- MnCo5Ga6(001) (Immm, orthorhombic), 12.0 Å film: PBEsol+DMFT largest lasting moment of a d shell in the paramagnet 3.023 μB, largest instantaneous moment of a d shell 3.272 μB
- NaPS3 (P21/m), O substituting for S (site 3 of 5), 1 in 24: DFT-HSE06 lattice constant a 6.893 Å, lattice constant b 7.971 Å, lattice constant c 9.011 Å, mean distance from the doped site to its nearest neighbour 1.499 Å, change in volume per atom -2.107 %
- Rh3PtTe8 (C2/m, monoclinic), neutral vacant Rh site (site 1 of 2), 36-atom cell, from the pure elements: r2SCAN+SOC (remark: doubtful: it includes the strain energy of another functional's geometry) formation energy 2.02 eV
- InAlTe3 (P21/c), (010) surface, 12.2 Å film: HSE03 electron affinity 4.52 eV
- YRhPdIn (F-43m), (110) surface, 9.4 Å film: HISS work function 3.65 eV
- Ru2CoNi (P-6m2, hexagonal), neutral vacant Co site, 36-atom cell, from the pure elements: DFT-PBEsol formation energy 2.37 eV
- vacancy-ordered double perovskite rubidium hexabromopalladate(110), 10.9 Å film: HISS theoretical smallest direct gap 2.123 eV
- bismuth tantalate (Pnc2, orthorhombic), Sn dopant on a Bi site, 1 in 4: DFT-PBEsol substitution energy 0.41 eV
- LaAlSi2 (P-3m1), (11-20) surface, 10.4 Å film: HISS+SOC density of states within about 0.2 eV of the Fermi level 0.260 states/eV per atom
- PuNi5 (P6/mmm, hexagonal), Au dopant on a Ni site (6-fold site), 1 in 30: DFT (LDA) density of states within about 0.4 eV of the Fermi level 1.938 states/eV per atom, spin polarisation near the Fermi level 68.69 %, net spin moment of the cell 19.36 μB, largest spin moment on one atom 4.308 μB
- VPt4 (I4/m, tetragonal): PET-OMat-S (machine-learned potential) formation energy -0.38 eV per atom
- Ag9Zn2Al (P4/mmm, tetragonal), neutral vacant Ag site (site 1 of 4), 24-atom cell, from the pure elements: DFT (LDA) (remark: doubtful: it includes the strain energy of another functional's geometry) formation energy 1.03 eV
- Zr6RuIn (R-3, rhombohedral), neutral vacant Ru site, 32-atom cell: HISS density of states within about 0.4 eV of the Fermi level 0.689 states/eV per atom
- YbCdSn (P-62m): HSE03 density of states within about 0.2 eV of the Fermi level 0.122 states/eV per atom
- rock-salt hafnium nitride (Fm-3m, cubic), Re dopant on a Hf site, 1 in 16: DFT-HSE06 substitution energy 4.64 eV
- ScIrSn (P-62m, hexagonal): r2SCAN+D3(BJ) formation energy -0.91 eV per atom
- BaRhIn2, (001) film, about 8 Å thick, with Mg for the outermost In: DFT-HSE06 theoretical band gap 0.00 eV
- WRh3 (P63/mmc, hexagonal), Co dopant on a Rh site, 1 in 18: DFT-PBEsol lattice constant a 5.421 Å, lattice constant c 4.315 Å, mean distance from the doped site to its 12 nearest neighbours 2.661 Å, change in volume per atom -0.950 %
- Ca5In (P4/mmm, tetragonal), Mg dopant on an In site, 1 in 4: r2SCAN+rVV10 substitution energy 0.96 eV
- CeSbTe, (001) film, about 9 Å thick: DFT-r2SCAN density of states within about 0.2 eV of the Fermi level 1.680 states/eV per atom, spin polarisation near the Fermi level 90.32 %, largest spin moment on one atom 0.920 μB
- Cs3CoCl5 (I4/mcm, tetragonal), neutral Li in an interstitial position, 36-atom cell: BEEF-vdW net spin moment of the cell 11 μB, largest spin moment on one atom 2.396 μB
- L1₂-ordered Pt3Ag, Y dopant on an Ag site, 25% Y: vdW-DF-C09 density of states within about 0.4 eV of the Fermi level 0.858 states/eV per atom
- Ca2GaSi (Amm2): DFT-PBEsol density of states within about 0.2 eV of the Fermi level 0.334 states/eV per atom, mean Fermi velocity 4.084 10⁵ m/s
- Ba8Bi5Se (I-4), neutral He interstitial, 28-atom cell, from the pure elements: DFT-PBEsol formation energy 0.53 eV
- In10Sn4Bi (I4/m): DFT (LDA) density of states within about 0.4 eV of the Fermi level 0.428 states/eV per atom
- AgBi3O4Br2 (Amm2), (110) surface, 7.8 Å film: HSE12 ionization potential 6.14 eV
- Ru6Ta3Mo3Ni4 (Fmm2, orthorhombic): DFT-PBEsol density of states within about 0.4 eV of the Fermi level 0.925 states/eV per atom, energy of mixing from Ru3Mo3Ni2 and Ru3Ta3Ni2 in the P4mm structure -24.86 meV/atom
- Rb2YScS4(11-20) (P-3m1, trigonal), 9.8 Å film: r2SCAN+D3(BJ)-ATM surface energy 0.72 J/m²
- Y8As3Te4Se (R-3m, rhombohedral), neutral Te self-interstitial, 32-atom cell: DFT-PBEsol density of states within about 0.4 eV of the Fermi level 0.327 states/eV per atom
- AsNbO4 (P-1, triclinic), neutral Nb self-interstitial, 36-atom cell: r2SCAN+D3(BJ)-ATM net spin moment of the cell 1 μB, largest spin moment on one atom 0.532 μB
- MgMnSe2 (P-4m2, tetragonal): WC net magnetic moment 1.25 μB per atom
- RuIrNi2Al4 (R-3m), Pt substituting for Ir, 1 in 4: r2SCAN+SOC density of states within about 0.4 eV of the Fermi level 0.471 states/eV per atom